Calculated properties

r2SCAN+SOC predicts that InSb3Te6 (P21/m) has a spin splitting ΔEVB of 0.00 meV, a valence-band linear Rashba/Dresselhaus spin-splitting coefficient of 0.00 eV Å, a conduction-band spin splitting of 0.00 meV and a coefficient α of the linear-in-k spin splitting in the conduction band of 0.00 eV Å. r2SCAN+SOC predicts that C14H12BBrF4O2 (P-1) has a spin splitting ΔEVB of 0.00 meV, a valence-band linear Rashba/Dresselhaus spin-splitting coefficient of 0.00 eV Å, a conduction-band spin splitting of 0.00 meV and a coefficient α of the linear-in-k spin splitting in the conduction band of 0.00 eV Å. r2SCAN+SOC predicts that MgZr(SO4)3 (R3c) has a spin splitting ΔEVB of 0.00 meV and a conduction-band spin splitting of 0.00 meV. r2SCAN+SOC predicts that Ba3GeAs4 (Pnma) has a spin splitting ΔEVB of 0.00 meV, a valence-band linear Rashba/Dresselhaus spin-splitting coefficient of 0.00 eV Å, a conduction-band spin splitting of 0.00 meV and a coefficient α of the linear-in-k spin splitting in the conduction band of 0.00 eV Å. r2SCAN+SOC gives rubidium metaphosphate (RbPO3) (Cmcm) a spin splitting ΔEVB of 0.00 meV, a valence-band linear Rashba/Dresselhaus spin-splitting coefficient of 0.00 eV Å, a conduction-band spin splitting of 0.00 meV and a coefficient α of the linear-in-k spin splitting in the conduction band of 0.00 eV Å. r2SCAN+SOC gives TiSn(PO4)2 (P21/m) a spin splitting ΔEVB of 0.00 meV, a valence-band linear Rashba/Dresselhaus spin-splitting coefficient of 0.00 eV Å, a conduction-band spin splitting of 0.00 meV and a coefficient α of the linear-in-k spin splitting in the conduction band of 0.00 eV Å. r2SCAN+SOC predicts that Ca3Ta4O12F2 (R-3m) has a spin splitting ΔEVB of 0.00 meV, a valence-band linear Rashba/Dresselhaus spin-splitting coefficient of 0.00 eV Å, a conduction-band spin splitting of 0.00 meV and a coefficient α of the linear-in-k spin splitting in the conduction band of 0.00 eV Å. r2SCAN+SOC predicts that InSbSeS2 (P21/m) has a spin splitting ΔEVB of 0.00 meV, a valence-band linear Rashba/Dresselhaus spin-splitting coefficient of 0.00 eV Å, a conduction-band spin splitting of 0.00 meV and a coefficient α of the linear-in-k spin splitting in the conduction band of 0.00 eV Å.